Computed values

Calculations on Au on Si's site in zinc-blende SiGe [F-43m] (an ordered alloy, charge 0, spin 1/2, about Cs symmetry, nucleus: Au with 4 Ge at 2.43 to 2.51 Å, part of the defect, 2.5 Å from the atom with the most spin) with r2SCAN on HSE06 geometries (remark: not the lowest state that a search found; the ground state is unsure; sensitive to the k-mesh) yield a net spin within the atom's Voronoi cell of 0.157 electrons. Calculations on the reaction RuCl* → Ru* + Cl* on Ru/Si-terminated CsCl-type RuSi(110) precovered with 14.4 Si per nm² (0.97 nm² surface supercell) with rev-vdW-DF2 (remark: this method puts whole depositions too far uphill; an adsorbed state may be short-lived; the surface itself rearranges) yield an energy of reaction with all species adsorbed separately of -0.29 eV. Calculations on a parallel-aligned GaSe homobilayer with AbbA-BccB stacking order (biaxially strained by +4%, stacking written from the bottom layer up, anion sites capitalized) with HSE06 on r2SCAN+rVV10 geometries (remark: not checked against measurements) yield a valence band edge vs. the vacuum level above the top surface (at 0.15 of the way along Γ→K) of -5.838 eV, a proportion of the valence-band-edge state localised in layer 1 from the bottom of 50 %, a proportion of the valence-band-edge state localised in layer 2 from the bottom of 50 %, an E_CBM at Γ w.r.t. the vacuum above the top surface of -4.317 eV, a share of the CBM partial charge density in layer 1 from the bottom of 49 % and a share of the CBM partial charge density in layer 2 from the bottom of 51 %. With r2SCAN+rVV10, we obtain for chromium replacing bismuth in rhombohedral Bi2Se3 a QTAIM charge of the Cr atom with the defect in the 0 charge state of 1.27 e.